Computed values

crystal & space group & case & experimental value & method & remark & result \\
\hline
TiSn₃S₈ & P-3m1, no. 164 & Br atom occupying a S lattice site (Br_{S}) (site 3 of 4), site fraction 1/24 & - & HSE06+D3(BJ) & - & calculated width of the largest electronic gap close to EF 1.077 eV; calculated HOMO-LUMO energy gap ΔEHL 0.000 eV \\
HgGa₂S₂Se₂ & C2, no. 5 & Au atom occupying a Hg lattice site (Au_{Hg}), site fraction 1/5 & - & HSEsol & - & calculated width of the largest electronic gap close to EF 1.037 eV; calculated HOMO-LUMO energy gap ΔEHL 0.481 eV; total spin magnetic moment of the cell 1 Bohr magnetons; highest spin moment of any atom 0.261 Bohr magnetons \\
SnGe₂Si₉ & Cm, no. 8 & neutral F at an interstitial site (Fᵢ), 36-site supercell & - & HSE06 & - & calculated width of the largest electronic gap close to EF 0.713 eV; calculated HOMO-LUMO energy gap ΔEHL 0.000 eV \\
MgAu₂F₈ & C2/m, no. 12 & - & - & vdW-DF & - & calculated width of the largest electronic gap close to EF 1.714 eV; calculated HOMO-LUMO energy gap ΔEHL 1.714 eV \\
BaZnCr₂O₈ & R-3, no. 148 & - & - & r²SCAN+rVV10 & - & calculated width of the largest electronic gap close to EF 2.889 eV; calculated HOMO-LUMO energy gap ΔEHL 2.889 eV \\
Sc₂In₂GaN₅ & R-3m, no. 166 & - & - & HSE06 & - & calculated width of the largest electronic gap close to EF 2.815 eV; calculated HOMO-LUMO energy gap ΔEHL 2.815 eV \\
Ca₂MnSbO₆ & C2/m, no. 12 & As atom occupying a Sb lattice site (As_{Sb}), site fraction 1/4 & - & HSE06 & not the ground state & calculated width of the largest electronic gap close to EF 2.411 eV; calculated HOMO-LUMO energy gap ΔEHL 2.411 eV; total spin magnetic moment of the cell 16 Bohr magnetons; highest spin moment of any atom 3.474 Bohr magnetons \\
cubic Hf3N4 & I-43d & La substituting for Hf, 1 in 12 & undoped Hf3N4 (cubic Th3P4 type, I-43d): band gap = 1.8 eV (nearly direct; spectroscopy combined with theory, soft X-ray spectroscopy) & HSE06 & doubtful: the k-mesh, or the interpolation on it, may be too coarse & calculated width of the largest electronic gap close to EF 1.727 eV \\
rock-salt silver monochloride & - & Pt atom occupying an Ag lattice site (Pt_{Ag}), site fraction 1/16 & undoped AgCl (Fm-3m): band gap = 3.25 eV & HSE06 & doubtful & calculated width of the largest electronic gap close to EF 0.931 eV \\
BaGa4O7 & C2/c & neutral Ga vacancy (site 2 of 2), 24-atom cell & - & HSE06 & - & calculated width of the largest electronic gap close to EF 1.981 eV; calculated HOMO-LUMO energy gap ΔEHL 1.981 eV; total spin magnetic moment of the cell 3 Bohr magnetons; highest spin moment of any atom 0.847 Bohr magnetons \\
Li₂UMo₂O₁₀ & P-1, no. 2 & - & - & PBEsol+U & - & calculated width of the largest electronic gap close to EF 3.518 eV; calculated HOMO-LUMO energy gap ΔEHL 3.518 eV \\
In₆GaP₇ & P1, no. 1 & neutral In vacancy (V_{In}) (site 2 of 3), 28-site supercell & - & HSE06 & - & calculated width of the largest electronic gap close to EF 0.415 eV; calculated HOMO-LUMO energy gap ΔEHL 0.185 eV; highest spin moment of any atom 0.485 Bohr magnetons \\